Calculated properties

1. Ag2CuFr3Sb2 [C2/m, no. 12]: N12 (remark: doubtful: the cell and its end members may not have kept one structure) E_mix (ref. Fr3Ag3Sb2 and Fr3Cu3Sb2, both R-3m) 0.369 meV atom⁻¹